## a-SiO2/O-Ru(EtCp)* with 4.1 OH nm⁻², formed via O-H* + Ru(EtCp)(NC4H4) → O-Ru(EtCp)* + pyrrole, reaction Ru(EtCp)* + H2 → RuH* + EtCpH, 1.45 nm² supercell
HSE06-D3(BJ)//r²SCAN+rVV10 results
remark: not checked against measurements; one patch of a glass that a learned potential made; the precursor's own reaction is doubtful; the reference surface relaxed to a lower form; the slab has a lower form
reaction energy (from the separated reactants to the separated products): 3.82 eV
reaction energy (from the separated reactants to the separated products, with the surface annealed): 2.64 eV

## clean ruthenium (0001) surface, reaction [C4H9Si]H* + Ru(EtCp)2 → [C4H9Si]Ru(EtCp)* + EtCpH (Ru(EtCp)2 = bis(ethylcyclopentadienyl)ruthenium) at a full inhibitor layer of butylsilane (bound by SiH3(nBu) → SiC4H10* + H2; 6.3 per nm²), 1.57 nm² supercell, gas pressure 10 Pa
transition-state theory on optB88-vdW//r²SCAN+rVV10 results
remark: not checked against measurements; from a constrained structure, not a true saddle; the final products' energy is unknown; the reference layer relaxed to a lower form; with estimated vibrations
log10 of the net rate per site in s⁻¹, ignoring competing reactions (150 °C): -121.8
log10 of the net rate per site in s⁻¹, ignoring competing reactions (250 °C): -98.9
log10 of the net rate per site in s⁻¹, ignoring competing reactions (350 °C): -83.2

## a-HfO2 (6.7 OH/nm²), reaction O-H* + HfCp(NMe2)3 → O-Hf(C5H5)(NMe2)2* + HNMe2 (HfCp(NMe2)3 = (cyclopentadienyl)tris(dimethylamido)hafnium) at a full inhibitor layer of 1-hexyne (bound by BuCCH + OH* → C6H9* + H2O; 5.0 per nm²), less one molecule per cell,, 1.19 nm² supercell, gas pressure 10 Pa
transition-state theory on optB88-vdW//r²SCAN+rVV10 results
remark: not checked against measurements; from a constrained structure, not a true saddle; one patch of a glass that a learned potential made; the final products' energy is unknown; with estimated vibrations
log10 of the net rate per site in s⁻¹, ignoring competing reactions (150 °C): -38.2
log10 of the net rate per site in s⁻¹, ignoring competing reactions (250 °C): -32.3
log10 of the net rate per site in s⁻¹, ignoring competing reactions (350 °C): -28.2

## TiN(111) with a full layer of O in the places of the next N, and H on one O in three, carrying the product of O-H* + MoO2Br2 → O-MoO2Br* + HBr, reaction MoO2Br* + H2 → MoHO2* + HBr, 0.93 nm² supercell
RPBE//r²SCAN+rVV10 results
remark: not checked against measurements; a structure isn't fully relaxed
reaction energy (from the separated reactants to the adsorbed products): 1.21 eV
reaction energy (from the separated reactants to the separated products): 1.19 eV
desorption energy of the gaseous product: -0.02 eV